Simulation summary

Calculations on Mg_Sc in cubic scandium oxide (Ia-3, #206) (in its lowest form at each charge) with HSE06 (remark: not checked against measurements) yield a lowest principal value of the force dipole tensor at defect charge q = -1, Fermi level at the top of the valence band (positive when it dilates the crystal) of -1.3 eV, an intermediate principal component of the defect elastic dipole in charge state -1, Fermi energy at the valence-band maximum, positive for a defect that expands the host of -1.3 eV and a largest eigenvalue of the defect force-dipole tensor at charge -1, with the Fermi level at the valence band edge (positive when the defect expands the lattice) of -0.1 eV.
With RPBE//r²SCAN+rVV10, we obtain for Cl-covered Al(111) at a coverage of 10.9 Cl atoms/nm², starting from the clean surface (0.83 nm² cell) (remark: a rebuilt layer, which a real surface needn't reach; r2SCAN+rVV10 missed its lab check on level shifts) a φ of 5.58 eV and a work function shift with respect to the unmodified surface of 1.56 eV.
Calculations on the gas-phase reaction SiCl3CH3 → CH3 + SiCl3 with a collision-limit estimate on CCSD(T)//PBE0-D3(BJ) with Lindemann falloff (remark: not checked against measurements) yield an upper-limit log10 k (k in s⁻¹) at 300 °C with 100 Pa of N2 as bath gas of -17.2.
Calculations on the gas-phase dissociative ionization e⁻ + ZnMe(O2CH) → Zn(O2CH)⁺ + CH3 + 2 e⁻ with B2GP-PLYP-D3(BJ)//ωB97X-D3(BJ) (remark: not checked against measurements) yield a thermochemical threshold Eth(0 K) of 11.34 eV.
With r²SCAN, we obtain for sodium interstitial in amorphous Ta50Si20N30 (relaxed from the largest voids, mean over sites) (remark: a learned potential made the glass) a Na Bader charge in the transition state for the lowest-barrier migration hop of 0.78 e, a volume assigned to sodium by Bader partitioning at the transition state of the lowest-activation-energy hop of 7.1 Å3, a magnetic moment of Na at the saddle point of the lowest-barrier hop of 0.0 Bohr magnetons and a dNN(Na) at the saddle point of the lowest-barrier hop of 2.26 Å.
Calculations on wurtzite GaN with 33.3% Sc on the cation sublattice ((0001) film at +3% biaxial strain, one quasi-random Ga32Sc16N48 cell, lowest unconstrained path found for polarization reversal in 48 formula units) with HSE06 on r²SCAN+rVV10 geometries yield a theoretical band gap (at the transition state) of 3.06 eV.
Calculations on the reaction Al(OCH3)* + F* + Si(CH3)3(OCH3)(g) → Al(OCH3)2* + SiF(CH3)3(g) at a top Al atom (originally bonded to 3 O and 3 F) on (0001) surface of fluorinated α-Al2O3, 15.3 F atoms/nm² (1.37 nm² cell) with HSE06-D3(BJ)//r²SCAN+rVV10 (remark: not checked against measurements; a state may be metastable) yield a ligand-uptake reaction energy of -0.28 eV.
With rev-vdW-DF2, we obtain for 3-hexyne adsorbed on bare Cu(111) (coverage 0.67 per nm², intact) a shortest C(adsorbate)-Cu(surface) bond length of 2.08 Å.
With HISS, we obtain for V_O defect in the interface region of a-Al2O3 on a-SiO2 (2.1 Å into the amorphous Al2O3 from interface 2, at a site bonded to 3 Al, Fermi level at the VBM of amorphous Al2O3, against O2 molecules) (remark: one site in one model; includes a wider rearrangement of the stack; not checked against measurements) a formation energy (q = +1) of 2.68 eV.
Calculations on an isolated pair of neutral Fe and In atoms (lowest electronic state found, relative to the separate atoms) with scalar-relativistic CCSD(T) (remark: not checked against measurements; less sure, as one determinant describes the pair poorly) yield a two-body interaction energy at 1.2 Å separation of 66.52 eV, a two-body interaction energy at 1.3 Å separation of 43.96 eV, a two-body interaction energy at 1.4 Å separation of 28.53 eV, a two-body interaction energy at 1.5 Å separation of 18.76 eV and a two-body interaction energy at 1.6 Å separation of 12.22 eV.
Calculations on gaseous IrMe(CO)4 (name: tetracarbonyl(methyl)iridium) with ωB97M-V//ωB97X-D3(BJ) yield an Ir(5d) character of the hole left by vertical ionisation of 49 %, a C(2p) character of the hole left by vertical ionisation of 19 %, an O(2p) character of the hole left by vertical ionisation of 15 %, a C(2s) character of the hole left by vertical ionisation of 12 %, an ionized-orbital character not attributable to occupied free-atom shells (vertical ionization) of 5 % and an RMS radius of the vertically ionized orbital of 1.8 Å.
With RPBE//rev-vdW-DF2, we obtain for the reaction Al(acac)(CH3)2* → Al(acac)(CH3)* + CH3* on Al/Ir-terminated IrAl(110) (acac: acetylacetonate) (remark: this method puts whole depositions too far uphill; a bond is so stretched that an adsorbate may be little more than its pieces) a ΔE_rxn (species adsorbed separately) of -0.76 eV.